Relaxed structures from a DFT study of interstitial Be at the As core of the 30° Shockley partial in GaAs (F-43m)

They can include metastable forms and reference structures, such as a clean host or a free molecule. Learned potentials proposed many of the starting structures, and made any amorphous part.

The defect in the dipole's cell (As288BeGa288, charge +2), relaxed in r2SCAN:
577
Lattice="21.4436 -19.6645 0.9696 20.3312 19.6645 -0.8532 0 0 16.0337" pbc="T T T"
As 12.493 9.406 -0.361
Ga 28.726 10.236 -0.284
As 17.193 6.132 -0.185
As 24.154 6.126 -0.153
Ga 19.514 6.941 -0.153
Ga 26.46 6.942 -0.204
As 19.489 9.398 -0.168
As 26.429 9.395 -0.21
Ga 14.827 10.213 -0.236
Ga 21.806 10.21 -0.162
As 14.854 12.675 -0.207
Ga 24.123 13.486 -0.154
As 21.916 2.854 -0.071
Ga 17.257 3.678 -0.117
Ga 24.222 3.673 -0.096
As 21.811 12.669 -0.127
Ga 17.184 13.486 -0.138
As 24.158 15.945 -0.078
Ga 22.033 0.401 0.045
As 17.25 15.944 -0.049
Ga 19.579 16.777 -0.026
As 12.853 -0.432 0.12
Ga 15.146 0.41 0.075
Ga 26.866 -2.859 0.239
Ga 12.958 -2.896 0.281
As 29.296 -6.938 0.402
As 31.643 -3.59 0.396
Ga 10.707 -6.228 0.49
Ga 31.624 -6.072 0.495
As 10.689 -3.788 0.483
As 8.386 -6.989 0.599
Ga 6.132 -2.888 0.721
Be 9.733 -0.689 0.745
Ga 33.996 -2.814 0.86
As 6.247 -0.414 0.86
Ga 3.972 0.432 0.956
As 41.215 -0.423 1.1
Ga 38.928 0.413 1.166
As 4.223 2.884 1.2
As 34.162 -0.372 1.29
Ga 6.574 3.7 1.258
As 6.636 6.154 1.363
Ga 34.49 3.745 1.507
As 34.53 6.186 1.542
Ga 8.983 6.931 1.552
Ga 11.328 10.252 1.616
As 11.411 2.82 1.688
As 32.192 2.99 1.68
As 13.685 6.129 1.723
Ga 29.911 6.998 1.675
As 29.892 9.438 1.695
Ga 13.742 3.673 1.801
As 27.624 6.135 1.791
Ga 16.015 6.944 1.804
As 15.998 9.402 1.782
As 22.96 9.391 1.839
Ga 18.323 10.212 1.833
Ga 25.27 10.202 1.804
As 25.261 12.655 1.838
As 18.434 2.858 1.909
As 25.385 2.856 1.912
Ga 20.747 3.672 1.92
Ga 27.684 3.679 1.853
As 20.679 6.125 1.859
Ga 22.992 6.937 1.851
As 18.339 12.672 1.869
Ga 20.659 13.489 1.886
As 23.224 -0.418 2.048
As 30.045 -0.413 1.955
Ga 25.525 0.402 2.011
As 20.712 15.947 1.972
Ga 23.029 16.782 1.952
As 16.282 -0.417 2.102
Ga 18.579 0.408 2.058
As 18.728 -16.788 2.211
Ga 21.04 -15.954 2.173
As 21.048 -3.683 2.19
Ga 16.407 -2.87 2.212
Ga 23.361 -2.871 2.193
Ga 11.766 0.434 2.171
As 21.108 -13.5 2.255
Ga 16.501 -12.669 2.315
Ga 23.428 -12.68 2.262
As 16.507 -10.219 2.338
As 23.453 -10.224 2.291
Ga 18.816 -9.405 2.293
Ga 25.778 -9.412 2.333
As 18.794 -6.951 2.275
As 25.771 -6.955 2.307
Ga 14.157 -6.155 2.347
Ga 21.107 -6.138 2.259
As 14.109 -3.699 2.29
As 28.055 -3.681 2.286
Ga 30.374 -2.825 2.323
Ga 28.097 -6.137 2.379
Ga 32.168 0.651 2.386
As 30.45 -10.258 2.482
Ga 11.877 -9.436 2.459
As 11.861 -6.992 2.485
As 32.792 -6.936 2.535
Ga 7.232 -6.202 2.627
Ga 9.545 -3.03 2.551
As 7.234 -3.756 2.695
Ga 35.132 -6.154 2.754
As 35.189 -3.694 2.844
As 9.597 -0.585 2.848
Ga 37.541 -2.893 2.931
Ga 7.387 0.46 2.887
As 2.846 -0.416 2.959
Ga 0.557 0.422 3.024
As 37.786 -0.439 3.151
Ga 35.501 0.363 3.258
As 7.759 2.869 3.272
As 35.617 2.851 3.465
Ga 10.15 3.593 3.615
As 10.156 6.077 3.594
Ga 33.381 6.989 3.562
As 12.492 9.405 3.648
Ga 31.087 3.846 3.693
As 31.053 6.26 3.683
Ga 12.487 6.93 3.7
Ga 28.736 10.217 3.723
As 14.937 2.848 3.846
As 28.845 2.858 3.845
As 17.191 6.128 3.824
Ga 26.465 6.945 3.801
As 19.487 9.396 3.84
As 26.431 9.396 3.797
Ga 14.823 10.217 3.774
Ga 21.804 10.209 3.847
As 14.844 12.682 3.803
As 21.92 2.854 3.934
Ga 17.258 3.675 3.894
Ga 24.223 3.67 3.91
As 24.159 6.125 3.853
Ga 19.512 6.94 3.856
As 21.811 12.668 3.881
Ga 17.175 13.486 3.875
Ga 24.123 13.485 3.857
As 24.163 15.945 3.934
Ga 22.065 0.402 4.041
Ga 28.918 0.377 3.98
As 17.232 15.946 3.971
Ga 19.559 16.777 3.987
As 19.77 -0.415 4.058
As 26.632 -0.423 4.058
Ga 15.134 0.405 4.109
As 22.182 -16.781 4.173
Ga 17.576 -15.963 4.23
Ga 24.511 -15.948 4.181
As 17.58 -3.69 4.212
As 24.536 -3.69 4.22
Ga 19.883 -2.869 4.183
As 12.843 -0.439 4.215
As 17.642 -13.505 4.304
As 24.585 -13.494 4.268
Ga 19.952 -12.682 4.266
Ga 26.917 -12.68 4.331
As 19.97 -10.225 4.295
Ga 22.287 -9.409 4.291
As 15.331 -6.963 4.336
As 22.271 -6.954 4.272
Ga 17.636 -6.143 4.279
Ga 24.592 -6.144 4.296
Ga 12.961 -2.899 4.304
Ga 26.854 -2.868 4.255
As 13.051 -10.24 4.435
As 26.951 -10.22 4.352
Ga 15.351 -9.413 4.351
As 29.299 -6.934 4.409
As 31.659 -3.587 4.4
Ga 29.286 -9.407 4.459
Ga 10.704 -6.21 4.519
Ga 31.629 -6.07 4.501
As 8.392 -7.002 4.61
As 10.689 -3.765 4.553
Ga 6.142 -2.894 4.739
Ga 34.035 -2.85 4.854
As 6.293 -0.426 4.89
Ga 32.25 0.646 4.869
Ga 4.009 0.43 4.977
As 41.156 -0.421 5.122
Ga 38.865 0.415 5.204
As 4.227 2.885 5.211
As 34.374 -0.437 5.285
Ga 6.575 3.699 5.275
As 6.637 6.154 5.374
Ga 34.51 3.749 5.483
As 34.538 6.187 5.547
As 32.228 2.97 5.644
Ga 8.982 6.935 5.559
Ga 11.326 10.254 5.624
As 11.382 2.78 5.702
As 13.675 6.109 5.731
Ga 29.906 6.999 5.715
As 29.893 9.435 5.718
Ga 13.723 3.644 5.809
Ga 27.675 3.681 5.832
As 27.619 6.136 5.8
Ga 16.006 6.933 5.811
As 15.994 9.393 5.787
As 22.959 9.389 5.847
Ga 18.319 10.205 5.84
Ga 25.269 10.197 5.812
As 25.257 12.648 5.847
As 18.446 2.859 5.915
As 25.379 2.854 5.921
Ga 20.755 3.673 5.927
As 20.683 6.126 5.866
Ga 22.995 6.936 5.856
As 18.337 12.664 5.875
Ga 20.655 13.484 5.892
As 30.242 -0.356 5.953
Ga 25.49 0.4 6.048
As 20.705 15.942 5.974
Ga 23.017 16.78 5.953
As 16.348 -0.425 6.082
As 23.2 -0.422 6.073
Ga 18.627 0.41 6.052
As 18.713 -16.786 6.224
Ga 21.028 -15.952 6.185
As 21.046 -3.685 6.202
Ga 16.43 -2.879 6.215
Ga 23.358 -2.873 6.205
Ga 11.634 0.374 6.238
As 21.103 -13.497 6.265
Ga 16.506 -12.667 6.32
Ga 23.423 -12.673 6.272
As 16.509 -10.219 6.348
As 23.452 -10.217 6.3
Ga 18.817 -9.405 6.303
Ga 25.779 -9.404 6.345
As 18.794 -6.952 6.287
As 25.778 -6.945 6.316
Ga 21.106 -6.139 6.27
As 14.14 -3.719 6.287
As 28.077 -3.66 6.291
Ga 30.403 -2.789 6.322
Ga 14.175 -6.172 6.351
Ga 28.107 -6.122 6.386
As 30.449 -10.256 6.49
Ga 11.889 -9.475 6.456
As 11.891 -7.044 6.464
As 32.788 -6.934 6.546
Ga 7.229 -6.215 6.633
Ga 9.531 -3.025 6.618
As 7.225 -3.773 6.714
Ga 35.126 -6.152 6.774
As 35.172 -3.691 6.88
As 2.822 -0.416 6.943
Ga 37.519 -2.88 6.951
Ga 0.546 0.428 7.009
Ga 7.339 0.437 6.958
As 9.514 -0.623 7.226
As 37.7 -0.419 7.202
Ga 35.403 0.441 7.343
As 7.752 2.856 7.287
As 35.596 2.899 7.487
Ga 10.146 3.602 7.62
As 10.152 6.082 7.6
Ga 33.38 6.974 7.575
Ga 31.088 3.724 7.681
As 31.073 6.174 7.684
Ga 12.486 6.931 7.705
As 12.492 9.405 7.654
Ga 28.726 10.221 7.732
As 14.951 2.851 7.846
As 28.816 2.881 7.845
As 17.195 6.133 7.83
Ga 26.46 6.936 7.813
As 19.487 9.396 7.849
As 26.428 9.388 7.806
Ga 14.825 10.212 7.781
As 14.85 12.674 7.809
Ga 29.001 0.436 7.917
As 21.92 2.854 7.945
Ga 17.265 3.681 7.896
Ga 24.224 3.671 7.921
As 24.153 6.124 7.864
Ga 19.515 6.941 7.863
Ga 21.803 10.207 7.855
As 21.803 12.664 7.89
Ga 17.179 13.484 7.879
Ga 24.113 13.478 7.862
As 24.134 15.934 7.938
As 26.701 -0.411 8.037
As 17.241 15.942 7.969
Ga 19.566 16.776 7.992
As 12.976 -0.463 8.128
As 19.755 -0.416 8.085
Ga 15.222 0.413 8.066
Ga 22.049 0.401 8.066
As 22.18 -16.778 8.178
Ga 17.573 -15.957 8.246
Ga 24.508 -15.943 8.186
As 17.58 -3.691 8.23
As 24.544 -3.682 8.228
Ga 19.882 -2.869 8.197
As 17.639 -13.5 8.316
As 24.582 -13.491 8.275
Ga 19.95 -12.679 8.277
Ga 26.917 -12.684 8.341
As 19.971 -10.222 8.305
Ga 22.288 -9.406 8.302
As 22.275 -6.95 8.282
Ga 17.633 -6.145 8.293
Ga 24.596 -6.138 8.305
Ga 12.994 -2.924 8.296
Ga 26.865 -2.86 8.257
As 26.95 -10.222 8.361
Ga 15.347 -9.421 8.364
As 15.329 -6.97 8.353
As 29.295 -6.935 8.419
As 31.642 -3.588 8.413
As 13.044 -10.248 8.455
Ga 29.284 -9.407 8.467
Ga 10.735 -6.316 8.489
Ga 31.623 -6.07 8.512
As 10.764 -3.906 8.486
As 8.394 -7.009 8.613
Ga 6.1 -2.899 8.735
Ga 33.995 -2.812 8.877
As 6.131 -0.426 8.884
Ga 3.893 0.45 8.988
As 41.19 -0.423 9.122
Ga 38.909 0.415 9.186
As 4.214 2.891 9.221
As 34.163 -0.371 9.307
Ga 6.58 3.689 9.284
As 6.635 6.147 9.386
Ga 34.49 3.744 9.529
As 34.53 6.184 9.569
Ga 8.98 6.934 9.567
Ga 11.327 10.253 9.632
As 11.43 2.812 9.684
As 32.192 2.99 9.699
As 13.689 6.131 9.734
Ga 29.91 6.993 9.692
As 29.894 9.431 9.713
As 9.581 -0.626 9.768
Ga 13.748 3.675 9.808
As 27.623 6.133 9.809
Ga 16.017 6.945 9.819
As 15.999 9.403 9.798
Ga 18.323 10.212 9.85
Ga 25.271 10.202 9.818
As 25.263 12.655 9.848
As 18.44 2.859 9.924
As 25.385 2.855 9.93
Ga 20.75 3.673 9.936
Ga 27.683 3.677 9.871
As 20.681 6.127 9.875
Ga 22.993 6.937 9.868
As 22.961 9.392 9.855
As 18.336 12.67 9.886
Ga 20.654 13.486 9.903
As 30.045 -0.413 9.974
Ga 11.77 0.397 10.049
Ga 25.526 0.402 10.032
As 20.701 15.944 9.988
Ga 23.013 16.776 9.965
As 16.31 -0.418 10.111
As 23.225 -0.418 10.074
Ga 18.599 0.41 10.078
As 18.721 -16.787 10.23
Ga 21.031 -15.95 10.193
As 21.05 -3.683 10.213
Ga 16.423 -2.873 10.228
Ga 23.363 -2.87 10.213
As 21.104 -13.497 10.274
Ga 16.5 -12.67 10.336
Ga 23.423 -12.676 10.281
As 23.45 -10.221 10.31
Ga 18.816 -9.405 10.314
As 18.796 -6.952 10.299
As 25.769 -6.953 10.326
Ga 21.108 -6.138 10.28
As 14.133 -3.715 10.308
As 28.054 -3.68 10.304
Ga 30.374 -2.825 10.341
As 16.507 -10.22 10.361
Ga 25.776 -9.409 10.353
Ga 14.168 -6.168 10.364
Ga 28.096 -6.136 10.397
Ga 9.559 -3.017 10.407
Ga 32.169 0.65 10.405
As 30.448 -10.256 10.498
Ga 11.886 -9.462 10.481
As 11.88 -7.027 10.5
As 32.792 -6.936 10.551
Ga 7.236 -6.199 10.631
As 7.25 -3.754 10.685
Ga 35.131 -6.154 10.772
Ga 7.485 0.412 10.767
As 35.187 -3.694 10.862
Ga 37.539 -2.893 10.951
As 2.796 -0.421 10.978
Ga 0.521 0.427 11.048
As 37.782 -0.439 11.175
Ga 35.499 0.362 11.28
As 7.799 2.827 11.274
As 35.615 2.85 11.487
Ga 10.174 3.6 11.606
As 10.163 6.08 11.602
Ga 33.38 6.995 11.59
Ga 31.087 3.847 11.712
As 31.052 6.262 11.703
Ga 12.494 6.935 11.711
As 12.494 9.408 11.663
Ga 28.736 10.222 11.736
As 17.193 6.131 11.839
Ga 26.465 6.947 11.818
As 26.432 9.399 11.813
Ga 14.825 10.22 11.79
As 14.845 12.684 11.821
As 14.938 2.858 11.854
As 28.845 2.859 11.864
Ga 17.259 3.677 11.907
Ga 24.221 3.671 11.928
As 24.159 6.126 11.871
Ga 19.513 6.941 11.872
As 19.489 9.397 11.856
Ga 21.806 10.21 11.862
As 21.813 12.669 11.895
Ga 17.176 13.487 11.893
Ga 24.126 13.486 11.867
As 24.169 15.946 11.937
Ga 28.919 0.378 12
As 21.918 2.855 11.952
As 17.234 15.946 11.99
Ga 19.561 16.776 12.008
As 12.813 -0.443 12.122
As 19.759 -0.414 12.091
As 26.633 -0.422 12.078
Ga 15.107 0.413 12.075
Ga 22.058 0.403 12.066
As 22.176 -16.779 12.19
Ga 24.506 -15.944 12.198
As 17.577 -3.686 12.24
As 24.536 -3.689 12.24
Ga 19.881 -2.867 12.206
Ga 17.573 -15.963 12.25
As 17.642 -13.505 12.324
As 24.582 -13.491 12.286
Ga 19.951 -12.681 12.286
Ga 26.916 -12.681 12.348
As 19.97 -10.225 12.315
Ga 22.286 -9.408 12.311
As 22.271 -6.953 12.292
Ga 17.633 -6.14 12.302
Ga 24.592 -6.143 12.316
Ga 12.956 -2.896 12.294
Ga 26.855 -2.868 12.274
As 26.951 -10.22 12.369
Ga 15.35 -9.41 12.375
As 15.328 -6.96 12.365
As 29.299 -6.935 12.427
As 31.658 -3.587 12.418
As 13.048 -10.232 12.471
Ga 29.286 -9.408 12.477
Ga 10.692 -6.183 12.483
Ga 31.629 -6.071 12.519
As 10.67 -3.726 12.458
As 8.389 -6.995 12.617
Ga 6.149 -2.892 12.726
As 6.33 -0.424 12.805
Ga 34.035 -2.851 12.872
Ga 4.034 0.428 12.936
Ga 32.251 0.646 12.889
As 41.153 -0.423 13.154
Ga 38.863 0.414 13.23
As 4.239 2.879 13.215
As 34.373 -0.439 13.306
Ga 6.594 3.679 13.269
As 6.645 6.14 13.38
Ga 34.509 3.751 13.504
As 34.538 6.19 13.57
Ga 8.987 6.928 13.571
Ga 11.328 10.253 13.641
As 11.41 2.827 13.699
As 32.228 2.971 13.663
As 13.686 6.13 13.746
Ga 29.906 7.009 13.732
As 29.89 9.448 13.735
Ga 13.741 3.673 13.822
Ga 27.675 3.685 13.849
As 27.619 6.141 13.818
Ga 16.015 6.944 13.827
As 16 9.402 13.804
Ga 25.27 10.2 13.828
As 18.436 2.859 13.933
As 25.379 2.857 13.939
Ga 20.749 3.671 13.945
As 20.681 6.125 13.883
Ga 22.993 6.936 13.874
As 22.96 9.39 13.863
Ga 18.325 10.211 13.857
As 18.344 12.669 13.892
As 25.258 12.652 13.86
Ga 20.663 13.488 13.908
As 30.243 -0.356 13.97
As 20.721 15.947 13.99
Ga 23.039 16.783 13.964
As 16.275 -0.414 14.097
As 23.198 -0.421 14.093
Ga 11.694 0.424 14.109
Ga 18.577 0.409 14.071
Ga 25.488 0.402 14.066
As 18.714 -16.787 14.243
Ga 21.029 -15.953 14.204
As 21.043 -3.684 14.223
Ga 16.405 -2.867 14.23
Ga 23.356 -2.872 14.224
As 21.104 -13.498 14.284
Ga 16.506 -12.665 14.34
Ga 23.424 -12.674 14.291
As 23.454 -10.218 14.318
Ga 18.816 -9.403 14.323
As 18.792 -6.95 14.308
As 25.779 -6.945 14.333
Ga 21.104 -6.138 14.289
As 14.108 -3.697 14.304
As 28.078 -3.661 14.308
Ga 30.403 -2.789 14.339
As 16.508 -10.216 14.37
Ga 25.78 -9.404 14.361
Ga 14.156 -6.153 14.368
Ga 28.108 -6.123 14.403
As 30.451 -10.261 14.506
Ga 11.873 -9.424 14.477
As 11.854 -6.975 14.48
Ga 9.522 -3.021 14.515
As 32.789 -6.935 14.563
Ga 7.228 -6.206 14.643
As 7.224 -3.764 14.713
As 9.55 -0.589 14.679
Ga 35.127 -6.153 14.792
As 35.173 -3.692 14.898
As 2.878 -0.415 14.941
Ga 7.365 0.45 14.88
Ga 37.521 -2.881 14.971
Ga 0.586 0.422 15.022
As 37.701 -0.42 15.226
As 7.761 2.857 15.297
Ga 35.404 0.439 15.363
As 35.598 2.897 15.504
Ga 10.152 3.597 15.627
As 10.157 6.078 15.617
Ga 33.374 6.991 15.589
Ga 31.088 3.728 15.698
As 31.072 6.18 15.7
Ga 12.49 6.932 15.723
Ga 29.002 0.438 15.933
As 14.939 2.854 15.868
As 28.816 2.883 15.861
As 19.732 -0.414 16.096
As 26.703 -0.41 16.052
As 22.191 -16.782 16.191
Ga 24.52 -15.952 16.197
As 17.562 -3.684 16.243
As 24.545 -3.683 16.244
Ga 19.869 -2.867 16.212
Ga 17.575 -15.958 16.264
As 17.641 -13.501 16.333
As 24.589 -13.497 16.288
Ga 19.952 -12.68 16.295
Ga 26.922 -12.688 16.347
As 19.973 -10.224 16.322
Ga 22.289 -9.406 16.319
As 22.276 -6.951 16.298
Ga 17.623 -6.139 16.308
Ga 24.597 -6.139 16.321
As 26.953 -10.226 16.374
Ga 15.341 -9.41 16.38
As 15.315 -6.957 16.368
As 13.034 -10.224 16.467
Ga 29.286 -9.411 16.483
